When rhombohedral LaOF (R$\bar{3}$m, rhombohedral) is calculated with LDA (VWN), the calculated E$_{g}$ is 4.16 eV. When GeSi$_{2}$ (I$\bar{4}$m2, tetragonal) (+2% uniaxial strain parallel to [001]) is calculated with Tersoff (force field) (remark: without LO-TO splitting), the highest optical phonon frequency at Γ is 508 1/cm.